According to rev-vdW-DF2, an isolated Cr atom adsorbed on the bare Ta termination of θ-TaN(0001) (remark: the same calculation in r2SCAN+rVV10 missed its lab check on barriers) has a hopping diffusion barrier in the easiest direction of 0.119 eV.
At the r2SCAN level, an O atom (bonded to 3 In; 2.49 Å from the defect) at interstitial H (charge -1; as H on metal; nearest metals In at 2.0 Å, In at 2.0 Å, In at 2.6 Å, In at 2.8 Å and In at 3.4 Å) in In2O3 in the amorphous phase (remark: not checked against measurements; a learned potential made the glass; usually not the lowest form at this charge; without the cell's charged background, about 0.2 eV higher per unit of positive charge; with the core hole its sign may differ) shows an initial-state O 1s binding-energy shift (relative to its element's mean in the defect-free film) of -0.32 eV and an initial-state O 1s binding-energy shift (relative to the same atom without the defect) of -0.15 eV.
At the rev-vdW-DF2 level, Al(CH3CH(CH2)CH3)(EtCp) adsorbed on Al/Ni-terminated NiAl(110) shows a shortest bond from adsorbate Al to surface Ni of 2.41 Å, a shortest bond from adsorbate Al to surface Al of 2.92 Å, a shortest bond from adsorbate C to surface Al of 2.53 Å, a longest Al-C bond length within the adsorbate of 2.31 Å and a longest C-C bond length within the adsorbate of 1.54 Å.
According to PBEsol on HSE06 geometries, a complex of a substitutional tin impurity at the indium site and a zinc-on-gallium antisite in monoclinic IGZO (P2/m) (Ga and Zn ordered in rows, charge +1, spin 1/2, on the In site with 6 O at a mean 2.19 Å, about Cs symmetry, nucleus: Zn with 5 O at 1.96 to 2.19 Å, 2.07 Å from the atom with the most spin, mean of 2 alike) (remark: not a gapped ground state in this method) has a quadrupole coupling eQVzz/h of ⁶⁷Zn of 11.8 MHz and a net spin on the atom (in its Voronoi cell) of 0.021 electrons.
At the HSE06 level, a substitutional tin impurity at the magnesium site in B1 magnesia (ground-state structure at each charge state q) (remark: not checked against measurements) shows a relaxation volume (charge +2, Fermi level at the valence band top) of 8.3 Å³, a relaxation volume (charge +2, Fermi level at the conduction band bottom) of 29.0 Å³, a slope of the formation energy with tensile biaxial strain in the (001) plane (charge +2, Fermi level at the valence band top) of -118 meV/% and a slope of the formation energy with tensile strain under uniaxial stress along [110] (charge +2, Fermi level at the valence band top) of -56 meV/%.
According to ωB97M-V//ωB97X-D3(BJ), gaseous ZnH (name: zinc monohydride) has a change in the cation's energy on relaxing from the neutral's geometry of -0.06 eV and a change in the anion's energy on relaxing from the neutral's geometry of -0.07 eV.
At the scalar-relativistic ωB97M-V level, an isolated pair of neutral Li and Pd atoms (lowest electronic state found, relative to the separate atoms) (remark: not checked against measurements) shows an interaction energy (0.35 Å apart) of 818.9 eV, an interaction energy (0.4 Å apart) of 573.3 eV, an interaction energy (0.45 Å apart) of 410.4 eV, an interaction energy (0.5 Å apart) of 300.6 eV, an interaction energy (0.6 Å apart) of 171.1 eV and an interaction energy (0.7 Å apart) of 102.6 eV.
According to r²SCAN+rVV10, Sb4 supported on H-capped Si(111), with a single H atom per top-layer Si atom (lowest-energy structure found, unreacted with the surface) (remark: this method missed its lab check) has a binding energy per atom against free atoms (positive if bound) of 2.36 eV.
At the r²SCAN on r²SCAN+rVV10 geometries level, a free-standing Hf0.5Zr0.5O2 slab (parent phase: polar orthorhombic Pca21, orientation: (001), cation layers: 6) (polar along c, alternating Hf/Zr cation planes, 26 Å² surface cell with 1 H2O added per face, faces named after the polarization direction as cut) (remark: the same calculation in r2SCAN+rVV10 missed its lab check; the film left that phase as it relaxed, and what it became depends on the search; rough, as the bare film leaves this phase) shows an energy change from the bare film (per H2O taken up, negative if favorable) of -1.777 eV.
According to RPBE on rescaled rev-vdW-DF2 geometries, the (111) face of copper with one tungsten atom incorporated substitutionally in its first atomic layer (remark: the same calculation in rev-vdW-DF2 missed its lab check on pure metals) has a substitution energy (W taken from solid W, Cu returned to solid Cu) of 2.77 eV and a segregation energy (from the like site 4.1 Å deep, negative if this site is favored) of 0.63 eV.
According to B2GP-PLYP-D3(BJ)//ωB97X-D3(BJ), the gas-phase dissociation ZnHPh → ZnPh + H (remark: not checked against measurements) has a bond dissociation energy at 0 K of 3.27 eV.
At the r²SCAN+rVV10 on r²SCAN geometries level, one extra Pb atom in porous carbon-doped silicon oxide (SiCOH) with two methyl groups for each three Si (charge state +1, EF at midgap, averaged over the lowest-energy site of each cell) (remark: not checked against measurements; the glass is a bond-switching model) shows a solution energy (against bulk Pb) of 1.94 eV and a solution energy (against a free Pb atom) of -1.16 eV.
At the r²SCAN+rVV10 level, rutile-structured TiO2 with Ti-site co-substitution of 1 Sc and 1 Ta per 16-f.u. supercell (lowest arrangement found, stress-free, space group Fmm2) (remark: not checked against measurements; its symmetry isn't settled) shows a mean bond length of Ti of 1.957 Å, a shortest bond of Ti of 1.889 Å, an effective coordination number of Ti of 5.9, a largest displacement of Ti from its ideal site of 0.07 Å, a mean bond length of Ta of 1.972 Å and a shortest bond of Ta of 1.949 Å.
According to optB88-vdW//rev-vdW-DF2, the MoO((CH3)3CN) surface species on Mo(321) (remark: the same calculation in rev-vdW-DF2 missed its lab check) has a formation energy (against Mo(s), CH4(g), NH3(g), H2O(g) and H2(g)) of -0.85 eV.
According to transition-state theory on r²SCAN+rVV10, tricarbonyl(trimethylenemethane)ruthenium adsorbed on a full inhibitor layer of (dimethylamino)trimethylsilane (bound by SiMe3(NMe2) + H* → SiC3H9* + C2H7N; 2.8 per nm²), less one molecule per cell, on Cu2O(100) with 5.6 bridging OH per nm² (a model of copper's native oxide) (1.43 nm² cell) (remark: not checked against measurements; with estimated vibrations) has a Arrhenius activation energy of molecular desorption (250 °C) of 0.66 eV, a log10 of the prefactor of molecular desorption in s⁻¹ (250 °C) of 17.6, a log10 of the rate constant of molecular desorption in s⁻¹ (150 °C) of 9.7, a log10 of the rate constant of molecular desorption in s⁻¹ (250 °C) of 11.2 and a log10 of the rate constant of molecular desorption in s⁻¹ (350 °C) of 12.2.
At the RPBE//r²SCAN+rVV10 level, the reaction La* + TMEDA(g) → La(TMEDA)* (TMEDA = tetramethylethylenediamine) at a top La atom (originally bonded to 8 Cl) on (10-10) LaCl3 surface (surface unit cell of 1.96 nm²) (remark: not checked against measurements; a state may be metastable) shows a reaction energy of the ligand's uptake of 0.35 eV.
According to PBE0-D3(BJ)//ωB97X-D3(BJ), the InFBr + Br⁺ + 2e⁻ channel in the electron ionization of gas-phase InFBr2 (remark: not checked against measurements) has a thermochemical threshold energy at 0 K of 14.84 eV.
According to r²SCAN+rVV10 with HSE06 band edges, a substitutional scandium impurity at the molybdenum site in molybdenite (molybdenum(IV) sulfide) (P63/mmc) (remark: a charge may not be stable; this method missed its lab check) has a lowest stable charge of -3 e.
According to r²SCAN-D4//ωB97X-D3(BJ), gaseous TiCl3(OEt) (name: trichloro(ethoxo)titanium) (remark: not checked against measurements) has a vertical ionization energy of 10.35 eV, a vertical electron affinity of 1.06 eV, an adiabatic electron affinity of 1.77 eV and an anion vertical detachment energy of 2.24 eV.
At the r2SCAN level, a free-standing [110] NW (diameter 0.45 nm) of cubic iridium (Fm-3m) (3 atoms/cell) (remark: this method missed its lab check on elements' work functions; the relaxation wasn't fully converged; magnetic here, unlike the bulk, perhaps spuriously) shows a work function of 5.01 eV.
According to r2SCAN, a Zn atom (bonded to 4 O; to 5 O without the defect; 2.59 Å from the defect) at an O vacancy (charge 0; the missing O was bonded to 1 In, 1 Ga and 2 Zn; nearest metals In at 1.4 Å, Zn at 1.8 Å, Zn at 2.6 Å, Ga at 3.0 Å and Ga at 3.6 Å) in amorphous In-Ga-Zn-O (In:Ga:Zn = 3:1:2) (remark: not checked against measurements; a learned potential made the glass; with the core hole its sign may differ) has an initial-state Zn 1s binding-energy shift (relative to its element's mean in the defect-free film) of -0.02 eV and an initial-state Zn 1s binding-energy shift (relative to the same atom without the defect) of 0.11 eV.
At the RPBE level, Si segregant at the O-terminated Cu(111)/SiO2(0001) coincidence interface (SiO2 as α-quartz) (solute coverage 1 atom per 0.66 nm², 4:1 coincidence cell, 0° rotation, SiO2 strained 2.8% and 2.8%) (remark: not checked against measurements; an idealized interface, with no sites tried inside the SiO2) shows a segregation energy from a substitutional site in bulk Cu (negative if bound) (most stable site) of -1.65 eV.
According to scalar-relativistic CCSD(T), an isolated pair of neutral F and Fe atoms (lowest electronic state found, head-on collision, by centre-of-mass energy) (remark: not checked against measurements) has a distance of closest approach (at 1 eV) of 1.319 Å, a distance of closest approach (at 3 eV) of 1.270 Å, a distance of closest approach (at 10 eV) of 1.158 Å, a distance of closest approach (at 30 eV) of 0.995 Å, a distance of closest approach (at 100 eV) of 0.758 Å and a distance of closest approach (at 300 eV) of 0.564 Å.
According to PBEsol (partly with r²SCAN force constants) + T-matrix and Boltzmann transport, Na on Al's site in wurtzite AlN (P63mc) (charge -2, no free-carrier scattering, averaged over directions) (remark: the same calculation in r2SCAN missed its lab check on dopants that give free carriers; the defect's scattering is probably a little low) has a lattice thermal conductivity at 300 K (1e17 defects/cm³) of 312 W/(m K), a lattice thermal conductivity at 300 K (1e18 defects/cm³) of 307 W/(m K), a lattice thermal conductivity at 300 K (1e19 defects/cm³) of 271 W/(m K), a lattice thermal conductivity at 300 K (1e20 defects/cm³) of 159 W/(m K) and a lattice thermal conductivity at 300 K (1e21 defects/cm³) of 58.7 W/(m K).
At the ωB97M-V/SMD//B3LYP-D4 level, the first intermediate in the aqueous cleavage of the Ge-Ge bond of GeF3-GeH3 (a cluster model of germanium) by HF2⁻ (3 further explicit waters, etchant at 1 mol/L, associative path; at this point: adduct) shows a Ge-Ge Wiberg bond order (bond to the leaving group) of 0.91, an intrinsic atomic orbital charge on the central Ge of 1.47 e and an intrinsic atomic orbital charge on the leaving Ge of 0.30 e.
According to r²SCAN+rVV10, one adsorbed Ir atom on the bare (110) surface of InAs (remark: probably depends on the cell's size) has a distance to the nearest As atom (at the easiest hop's saddle) of 2.33 Å, a height above the clean surface's outermost atom (at the easiest hop's saddle) of -0.59 Å, a Bader charge (at the easiest hop's saddle) of -0.61 e and a magnitude of its Hirshfeld spin moment (at the easiest hop's saddle) of 0.52 μB.
According to ωB97X-D3(BJ), the product-side complex on the gas-phase ligand-exchange pathway from Zn(C2H5)2 + AlI3 to Zn(C2H5)I + Al(C2H5)I2 (spin-zero state) has a Zn-C distance (bond that the reaction breaks) of 4.80 Å, a Zn-C Mayer bond order (bond that the reaction breaks) of 0.00, a Al-I distance (bond that the reaction breaks) of 2.57 Å, a Al-I Mayer bond order (bond that the reaction breaks) of 0.78, a Zn-I distance (bond that the reaction forms) of 2.73 Å and a Zn-I Mayer bond order (bond that the reaction forms) of 0.51.
According to RPBE//rev-vdW-DF2, an adlayer of Cp on Si-terminated hexagonal MoSi2(10-11) (1.07 nm² cell) (remark: not checked against measurements; the surface itself rearranges) has a mean formation energy per adsorbate (4.7 per nm², against CH4(g) and H2(g)) of 7.61 eV.
According to optB86b-vdW, an 8-layer WS2 slab with the stacking sequence AbA BcB CaC AbA BcB CaC AbA BcB (site letters run upward through the stack, cations lowercase and anions uppercase) (remark: not checked against measurements) has a lattice constant (fixed at the lone layer's) of 3.168 Å, an interlayer binding energy (per interface) of 25.17 meV/Å², an electrostatic potential step (vacuum above minus below) of -403.9 mV and an out-of-plane 2D polarization (positive upward) of -3.576 pC/m.
According to r²SCAN-D4//ωB97X-D3(BJ), the gas-phase dissociation Hf(NH2)3(NMe2) → Hf(NH2)2(NMe2) + NH2 (remark: not checked against measurements) has a bond dissociation energy at 0 K of 4.34 eV.
According to B2GP-PLYP-D3(BJ)//ωB97X-D3(BJ), the gas-phase dissociative ionization e⁻ + SiCl3(OPh) → SiCl3⁺ + OPh + 2 e⁻ (remark: not checked against measurements; spin-contaminated) has a thermochemical threshold energy at 0 K of 12.21 eV.
At the HSE06-D3(BJ)//r²SCAN+rVV10 with a ωB97M-V cluster correction level, the reaction SiH2Cl2(g) → SiH2Cl* + Cl* (dissociative adsorption; SiH2Cl goes to the As atom and Cl to the Si atom) at the two atoms of one dimer (bare Si and bare As) on hydrogen-passivated (2×1) reconstruction of the silicon (001) surface, outside the reaction site (surface cell area 2.36 nm²) (remark: r2SCAN+rVV10 missed its lab check on barriers; a barrierless path may exist; a lower path may exist) shows an activation barrier (from the adsorbed state) of 0.74 eV, a transition-state energy (relative to the separated reactants) of 0.31 eV and an overall barrier (largest rise from any state to a later one) of 0.74 eV.